- RhFeReGe (space group F-43m): HSE06 (remark: doubtful) formation energy 0.18 eV per atom
- AgNiAs (space group F-43m): WC formation energy 0.07 eV per atom
- Zn2HgCdS4 (space group Ama2): PBEsol formation energy -0.58 eV per atom
- TaNbW2Ru4Co8 (space group I4mm): SevenNet-l3i5 (machine-learned potential) formation energy -0.09 eV per atom
- Au4Ni (space group I4/mmm): PBEsol formation energy 0.03 eV per atom
- AlNiLa (space group C2/m): OFR2 (remark: doubtful: it includes the strain energy of another functional's geometry) formation energy -0.55 eV per atom
- Al5Ir2Nb (space group I4/mmm): PBEsol formation energy -0.64 eV per atom
- CuLiRbP (space group P21/m): HSE06 formation energy -0.47 eV per atom
- Al3Ru2La3 (space group C2/m): r²SCAN formation energy -0.48 eV per atom
- CoPt3 (space group Pmmn): SevenNet-l3i5 (machine-learned potential) formation energy -0.07 eV per atom
- PtIr2Zr (space group P4/mmm): r²SCAN formation energy -0.92 eV per atom
- PtNbZr2S8 (space group Imm2): HSE06+D3(BJ) formation energy -1.15 eV per atom
- Zr2Nb4TaMoGe4 (space group I4mm): PET-OMAD-S (machine-learned potential) formation energy -0.47 eV per atom
- Cr2HfC2 (space group R-3m): r²SCAN (remark: doubtful: a missing or small moment may come from starting with too little spin, or none) formation energy -0.18 eV per atom
- Co6HfGe6 (space group P6/mmm): MS0 (remark: doubtful: it includes the strain energy of another functional's geometry) formation energy -0.36 eV per atom
- Ge4RuP4 (space group P1): PBEsol formation energy -0.27 eV per atom
- Li8Si (space group I4/mmm): vdW-DF (remark: doubtful: it includes the strain energy of another functional's geometry) formation energy -0.09 eV per atom
- AlCuMg2S4 (space group I-42m): PBEsol formation energy -1.11 eV per atom
- Cd2BaRb2Se4 (space group C2/m): PBEsol formation energy -1.13 eV per atom
- Fe4CrV3Ta4 (space group P2/m): PET-OMat-S (machine-learned potential) formation energy -0.21 eV per atom
- Zn3SiO2F6 (space group P-3m1): SCAN+rVV10 formation energy -2.58 eV per atom
- Sb4Se3 (space group R-3m): HSE06+D3(BJ) formation energy -0.18 eV per atom
- AuAgSn4 (space group C2/m): r²SCAN formation energy 0.03 eV per atom
- Ir3Se2Te4 (space group C2/m): PET-OMat-S (machine-learned potential) formation energy -0.30 eV per atom
- BiGaPd2Hf2 (space group P-4m2): HSE06 formation energy -0.70 eV per atom
- TiZn2Te4 (space group I-42m): PBEsol formation energy -0.33 eV per atom
- Sc2BaB2O7 (space group Cmcm): r2SCAN-L (remark: doubtful: it includes the strain energy of another functional's geometry) formation energy -3.11 eV per atom
- GaAlAg4 (space group Pmc21): vdW-DF2 (remark: doubtful: it includes the strain energy of another functional's geometry) formation energy 0.11 eV per atom
- MoCrB4 (space group P6/mmm): HSE06 (remark: doubtful) formation energy -0.30 eV per atom
- Ir8Si (space group I4/mmm): optB88-vdW (remark: doubtful: it includes the strain energy of another functional's geometry) formation energy 0.05 eV per atom
- InCuPdHf (space group F-43m): PBEsol formation energy -0.48 eV per atom
- Zn3Sr2BaO6 (space group C2): r²SCAN formation energy -2.28 eV per atom